According to r2SCAN+rVV10 shifted to the HSE06 gap, Fr2PoBr4Cl2 in I4/mmm has a lowest photon energy with direct absorption coefficient α_dir ≥ 1 μm⁻¹ of 3.68 eV, a calculated absorption onset relative to the band gap of 0.35 eV, a lowest photon energy with direct absorption coefficient α_dir ≥ 10 μm⁻¹ of 3.75 eV, a linear absorption coefficient (direct transitions, 589 nm) of 0.00 per μm and a η_max of an ideal 0.5 μm thick solar cell (direct transitions only) of 0.6 %.